LAK on r²SCAN geometries gives an O atom (bonded to 3 Ga at 1.83 to 2.04 Å) in a-Ga-Zn-O (cation ratio Ga:Zn = 5:1) (no defects, quench #7) (remark: such values missed their lab check; a learned potential made the glass) a ¹⁷O NMR quadrupolar coupling parameter C_Q of 6.44 MHz. HSE06 ΔSCF on r²SCAN+rVV10 geometries gives a surface O atom (bonded to H and Si, and to Zr of the adsorbate; level with the adsorbate-free surface's top heavy atom) beside the adsorbed product of the step O-Zr(NEtMe)3* + O3 → O-Zr(NEtMe)2(NMeCHMe-OOOH)* (earlier: Zr(NEtMe)4 binds at O-H and loses NEtMe as HNEtMe) on α-cristobalite SiO$_{2}$(101) surface with 4.9 single silanol groups per nm² (coverage = 0.61/nm2) (remark: its lab check passed, but had no case like this; the product may have lower forms) a BE(O 1s) relative to E$_{vac}$ of the surface prior to adsorption (single-line experimental calibration) of 538.85 eV and an O 1s BE shift from the substrate signal of 0.90 eV. DD-PBE0 on HSE06 geometries gives substitutional palladium on the hafnium site (Pd$_{Hf}$) in baddeleyite-type HfO$_{2}$ (charge -3, spin 1/2, about C1 symmetry, nucleus: Hf with 7 O at 2.05 to 2.32 Å, 2.91 Å from the atom with the most spin) a net spin within the atom's Voronoi cell of -0.004 electrons. r²SCAN+rVV10 gives the etch reaction PdCl2(s) + CH3OH(g) → PdCl(OCH3)(g) + HCl(g) of PdCl$_{2}$ (bulk) (Pnnm) an overall ΔE per removed atom of 3.45 eV. PBEsol + Landauer transport predicts that substitutional Ru (Si site) at the (011) twin boundary of NiSi in the MnP structure (solute concentration per unit boundary area: 1.51 nm⁻²) (remark: the same calculation in r2SCAN missed its lab check on pure metals' clean boundaries; may not be converged) has a solute contribution to the specific grain boundary resistance of 0.62 fΩ m², a RA product of 2.40 fΩ m², an average probability of electron reflection of 57.8 % and a Landauer conductance divided by cross-sectional area of 0.2408 ×10¹⁵ S/m². CCSD(T)//ωB97X-D3(BJ) predicts that the vapor-phase conversion of SiH$_{2}$I$_{2}$ and SnCl$_{4}$ into SiHClI$_{2}$ and SnHCl$_{3}$ by exchange of ligands (remark: not checked against measurements) has a reaction enthalpy ΔH$_{r}$ (298 K) of -15.4 kJ/mol. r²SCAN+rVV10 on rescaled PBEsol geometries gives the [1$\bar{1}$2] step on the (110) surface of Rh (Fm$\bar{3}$m) (obtained from the unreconstructed stepped (13 11 $\bar{1}$) surface with single-layer steps and 13.1 Å terraces) (remark: run without spin, though a magnetic state lies lower; rough, as it depends on the slab's thickness; such dipoles came out smaller than the few measured ones) a step dipole moment per repeat unit (positive when it reduces the work function) of 0.014 D. RPBE ΔSCF on r²SCAN+rVV10 geometries predicts that a C atom (in CH3; bonded to 3 H, and to 3 Cu of the surface) of the adsorbed product of the step Pt(MeCp)Me3 → Pt(MeCp)Me2* + Me* on bare Cu(111) (coverage 1.14 per nm²) (remark: not checked against measurements; the product may have lower forms) has a core-level C 1s binding-energy shift (relative to C bonded to 3 H and C in gaseous Pt(MeCp)Me3, after adding the adsorbate-free surface's work function) of -2.26 eV. PBEsol on HSE06 geometries gives substitutional sulfur on the silicon site (S$_{Si}$) in zinc-blende Si$_{0.5}$Ge$_{0.5}$ (F$\bar{4}$3m) (an ordered alloy, charge +1, spin 1/2, about Td symmetry, nucleus: Ge with 3 Si at 2.39 Å and 1 S at 2.51 Å, with the most spin, mean of 4 alike) (remark: the isotropic part lacks core polarization) a ⁷³Ge Fermi contact hyperfine interaction of -13.5 MHz and an anisotropic ⁷³Ge hyperfine coupling constant b (A∥ = a + 2b) of -5.13 MHz. LAK on r²SCAN geometries gives an O atom (bonded to 1 In, 1 Ga and 1 Zn; 2.73 Å from the defect) at an O vacancy with one H 2.1 Å away (charge -1; as H on metal; the missing O was bonded to 3 In; the metals nearest to the vacant site are In at 1.8 Å, In at 2.1 Å, In at 2.5 Å, In at 3.7 Å and In at 3.7 Å) in a-In–Ga–Zn–O with cation ratio In:Ga:Zn = 3:1:2 (remark: such values missed their lab check; a learned potential made the glass; the structure isn't a minimum in HSE06; it may ionize in a larger cell; metals trap two of the electrons, and in HSE06 such forms are almost never as stable as charge +1; the sign means little, as η is near 1) a ¹⁷O NMR quadrupolar coupling parameter C_Q of 4.17 MHz. binary-encounter-Bethe (BEB) theory on G0W0 levels//ωB97X-D3(BJ) gives gaseous Zr(NCO)(NMe2)3 (name: tris(dimethylamido)(isocyanato)zirconium) (remark: not checked against measurements) a total electron-impact ionization cross section at 10 eV of 0.715 Å², a total electron-impact ionization cross section at 12 eV of 2.21 Å², a total electron-impact ionization cross section at 15 eV of 5.32 Å², a total electron-impact ionization cross section at 20 eV of 12.9 Å², a total electron-impact ionization cross section at 30 eV of 24.0 Å² and a total electron-impact ionization cross section at 50 eV of 33.3 Å². r²SCAN with semicore states predicts that an O atom (bonded to 2 Ga and 2 Zn at 1.91 to 2.07 Å) in amorphous In-Ga-Zn oxide (In:Ga:Zn = 1:4:1) (defect-free, quenched sample 5) (remark: such values missed their lab check; a learned potential made the glass) has a ¹⁷O NMR quadrupolar coupling parameter C_Q of 4.26 MHz. PBE0-D3(BJ)/SMD//B3LYP-D4 with no outer waters and a literature proton hydration energy gives the one-electron reduction of [Cu(C$_{4}$H$_{4}$O$_{5}$)(H$_{2}$O)$_{5}$] in water, yielding [Cu(C$_{4}$H$_{4}$O$_{5}$)(H$_{2}$O)$_{3}$]⁻ plus 2 free H$_{2}$O (ligand, in any protonation state: L-malate) (remark: the same calculation in ωB97M-V/SMD missed its lab check; the method's mean absolute error on like measurements is 0.38 V) a standard potential E° vs. SHE of 0.08 V. r²SCAN+rVV10 on rescaled rev-vdW-DF2 geometries gives Sc in place of one Si atom 0.3 Å below the Si-terminated C49-TiSi2(021) surface (axes a < c < b) (remark: the same calculation in rev-vdW-DF2 missed its lab check on pure metals; the real surface would probably be partly covered by its own adatoms) a substitution energy of Sc for Si relative to bulk Sc and bulk Si of -0.39 eV and an impurity segregation energy, E(this site) − E(same site type 5.1 Å deep) of -1.83 eV. r²SCAN+rVV10 predicts that the band of the rock of AsH2 bonded to Si (one mode per cell) at the reacting site after the step AsH3(g) → AsH2* + H* (at an adatom and the nearest rest atom (bare Si and bare Si)) on clean Si(111) surface in its 2×2 reconstruction with adatoms (in-plane cell area of 1.5 nm²) (remark: not checked against measurements; the product may have lower forms) has an IR band intensity per simulation cell (electric field along the surface normal) of 0.0 km/mol. r²SCAN on HSE06 geometries predicts that the boron-scandium pair (B$_{Al}$–Sc$_{Al}$) in w-AlN (charge -1, spin 1/2, about C1 symmetry, nucleus: Al with 4 N at 1.88 to 1.90 Å, 5.31 Å from the atom with the most spin) (remark: the sign means little, as η is near 1) has an aluminum-27 nuclear quadrupole coupling eQV_zz/h of 2.06 MHz. ωB97M-V//ωB97X-D3(BJ) predicts that gaseous V(NCO)4 (name: tetrakis(isocyanato)vanadium) has a cation relaxation energy (E$_{relaxed}$ − E$_{neutral}$ geometry) of -0.52 eV and an E(anion//anion) − E(anion//neutral) of -0.64 eV. TASK predicts that interstitial H atom in the vicinity of the a-HfO$_{2}$/a-Al$_{2}$O$_{3}$ interface (distance to interface 1 = 1.1 Å, in a-Al$_{2}$O$_{3}$, CN(O) = 1 at q = +1, CN(Al) = 1 and CN(Hf) = 1 at q = -1) (remark: one site in one model; a metastable level in HSE06; the same calculation in HSE06 missed its lab check) has a (0/-1) charge transition level above the a-HfO$_{2}$ VBM of 1.25 eV. r²SCAN+rVV10//rev-vdW-DF2 gives the reaction Ir(CH2CHCHCH2)(Cp)* + O* → Ir(CH2CHCHCH2)* + cyclo[CH(O)CHCHCHCH]* on Ir(100) (remark: this method puts whole depositions too far uphill) a ΔE of reaction with adsorbates at infinite separation of -3.96 eV. ωB97M-V//r²SCAN+rVV10 predicts that MeSH adsorbed on bare monoclinic ZrO2(-111) (coverage 0.75 per nm², reacted: split into CH3S (on Zr) and H (on O), 1 S-H bond opened) (remark: not checked against measurements; other products may be lower) has a reactive adsorption energy from the gas (negative if exothermic) of -1.65 eV. RPBE on r²SCAN geometries gives vacancy-assisted cadmium migration in Ti$_{3}$SiC$_{2}$ (P6$_{3}$/mmc) (occupying the Si lattice site, associated with a missing Si atom) (remark: the same calculation in r2SCAN missed its lab check) an activation energy for diffusion with a frozen-in vacancy concentration of 0.78 eV. r²SCAN+rVV10 predicts that the band of the symmetric Si-Cl stretch of Cl bonded to Ru and Si (mixed with the Ru-Si stretch of Si bonded to three Cl and Ru; one mode per cell) at the reacting site after the step SiCl4 → SiCl3* + Cl* on Ru(0001) with no preadsorbed species (in-plane cell area of 1.0 nm²) (remark: such values missed their lab check in r2SCAN+rVV10; the product may have lower forms) has a vibrational frequency in the harmonic approximation of 408 1/cm. ωB97M-V//r²SCAN+rVV10 gives the reaction Ba* + PMe3(g) → Ba(PMe3)* at a top Ba atom (originally bonded to 7 F) on (111) surface of BaF$_{2}$ (surface area of 1.48 nm² per cell) (remark: not checked against measurements) a reaction energy ΔE for taking up the ligand of -0.59 eV. HISS + transition-state theory with a kT/h prefactor predicts that a Si dangling bond (backed by two Si and one O) near the interface of HfO2 on Si(001) (0.4 Å into the Si from interface 1, the upper (001) face of Si against HfO2, total charge 0, reaction: Si-F + H2O → Si-OH + HF) (remark: one path at one site in one model; an end point may not be fully relaxed; more than one step, with one saddle converged; not checked against measurements) has a log10(k$_{f}$/s⁻¹) with zero-point energy correction at 125 °C of 3.4 and a log10(k$_{f}$/s⁻¹) with zero-point energy correction at 400 °C of 7.5. TASK on r²SCAN geometries gives Si-substituted cubic BN (F-43m) ([Si] = 1.3×10²¹ cm⁻³, 1.56% of B sites) (without spin-orbit coupling, periodic arrangement of neutral dopant atoms, undoped bulk r2SCAN cell dimensions) (remark: not checked against measurements) an E$_{F}$ − E$_{CBM}$ of the pure host at equal electron concentration with a homogeneous compensating background charge of 0.510 eV. r2SCAN gives an O atom (bonded to 1 In and 2 Ga; 3.19 Å from the defect) at interstitial H (charge -1; as a hydroxyl; nearest metals Ga at 2.5 Å, In at 2.7 Å, Ga at 2.8 Å, Ga at 3.0 Å and In at 3.1 Å) in amorphous In-Ga oxide (In:Ga = 1:2) (remark: not checked against measurements; a learned potential made the glass; metals trap two of the electrons, and in HSE06 such forms are almost never as stable as charge +1; without the cell's charged background, about 0.2 eV higher per unit of positive charge; with the core hole its sign may differ) an initial-state O 1s core-level shift (CLS) from the mean O binding energy in the defect-free film of -0.70 eV and an initial-state O 1s core-level shift (CLS) from the same atom's binding energy in the pristine structure of 0.00 eV. HSE06 ΔSCF on r²SCAN+rVV10 geometries predicts that an N atom (bonded to 2 H and C, and to Si of the surface) of intact adsorbed aniline on clean (10$\bar{1}$0) surface of β-Si$_{3}$N$_{4}$ (coverage = 0.76/nm2) (remark: its lab check passed, but had no case like this; at best metastable, as a reacted form is lower; a bond of the surface opens) has a BE(N 1s) relative to E$_{vac}$ of the surface prior to adsorption (single-line experimental calibration) of 408.70 eV and a N 1s BE shift from the substrate signal of 5.11 eV. rev-vdW-DF2 predicts that the reaction Sc(acac)3* → Sc(CH3C(O)CHC(CH2)O)(acac)2* + H* on Al/Sc-terminated Al3Sc(111) precovered with 4.9 CH3 per nm² (2.03 nm² cell, acac: acetylacetonate) (remark: this method missed its lab check on clean surfaces' barriers) has an activation barrier relative to the adsorbed reactant of 1.12 eV. r2SCAN predicts that an In atom (bonded to 6 O; 3.76 Å from the defect) at interstitial H (charge +1; as a hydroxyl; nearest metals Ga at 2.3 Å, Ga at 2.5 Å, In at 2.5 Å, Ga at 2.6 Å and Ga at 3.0 Å) in amorphous In-Ga oxide (In:Ga = 1:5) (remark: not checked against measurements; a learned potential made the glass; without the cell's charged background, about 0.2 eV higher per unit of positive charge; with the core hole its sign may differ) has an initial-state In 1s core-level shift (CLS) from the mean In binding energy in the defect-free film of -0.11 eV and an initial-state In 1s core-level shift (CLS) from the same atom's binding energy in the pristine structure of -0.09 eV. r²SCAN+rVV10 gives an AsGaIn≡As• centre near the interface of Al$_{2}$O$_{3}$ on As-terminated In$_{0.5}$Ga$_{0.5}$As(001) (1.4 Å into the In0.5Ga0.5As from interface 2, the lower As-terminated (001) face of In0.5Ga0.5As against Al2O3, total charge 0, reaction: among the atoms of As-H + HCl, a step that breaks As-H, As-H and Ga-As and forms As-As and H-H) (remark: one path at one site in one model; not checked against measurements) a reaction energy of 0.97 eV. HSE06 predicts that interstitial C close to the interfaces between SiO$_{2}$ and both polar basal faces of 4H-SiC (model 3) (C-face (000$\bar{1}$) 4H-SiC/a-SiO$_{2}$, 0.6 Å into the SiO$_{2}$ from interface 2, nearest neighbours 1 C + 1 O at charge +2, 1 C + 1 H + 1 O + 1 Si at charge -2) (remark: one site in one model; shallow levels aren't counted; includes a wider rearrangement of the stack) has a q(E$_{F}$ = E$_{VBM}$), 4H-SiC of 2 e and a thermodynamically stable charge state with the Fermi level at the 4H-SiC CBM of 0.00 e. CCSD(T)//ωB97X-D3(BJ) gives the gas-phase dissociative ionization e⁻ + WMe5 → WMe4⁺ + CH3 + 2 e⁻ (remark: not checked against measurements) a 0 K thermochemical limit for the reaction of 8.47 eV.